InGaZnO4 in the amorphous phase, In atom (bonded to 6 O; 3.93 Å from the defect) at interstitial H (charge -1; as H on metal; nearest metals Ga at 1.6 Å, Zn at 1.8 Å, Zn at 2.9 Å, Zn at 3.2 Å and Zn at 3.3 Å)
functional: HSE06 on r2SCAN geometries
remark: such values missed their lab check, which had only other elements; a learned potential made the glass; the structure isn't a minimum in HSE06; usually not the lowest form at this charge
¹¹⁵In C_Q: 125 MHz